First-principles data

Crystal & Space group & Method & Remark & Enthalpy of mixing ΔH$_{mix}$ from the Fm-3m end members SnTe and SrTe [meV/atom] \\
\hline
SnSr$_{3}$Te$_{4}$ & No. 221 & GGA-PBEsol & doubtful: the cell and its end members may not have kept one structure & 31.29 \\